Simulation summary

We ran r2SCAN meta-GGA on monoclinic SnBF4 (No. 14) and found that its nearest-neighbour B–F distance is 1.38 Å and its nearest-neighbour Sn–F distance is 2.37 Å.
We ran r2SCAN+U on tetragonal RhCuNaF6 (No. 102) and found that its nearest-neighbour Cu–F distance is 1.95 Å, its nearest-neighbour Rh–F distance is 1.96 Å and its nearest-neighbour Na–F distance is 2.15 Å.